compound  system  method  remark  result
the gas-phase dissociative electron attachment e⁻ + Hf(vinyl)4 → Hf(vinyl)3 + C2H3⁻  -  ωB97M-V//ωB97X-D3(BJ)  not checked against measurements  thermochemical threshold energy at 0 K 3.04 eV
gaseous TiF2(OH)  name: difluoro(hydroxo)titanium  CCSD(T)//ωB97X-D3(BJ)  not checked against measurements  adiabatic ionization energy 8.64 eV; vertical electron affinity 0.60 eV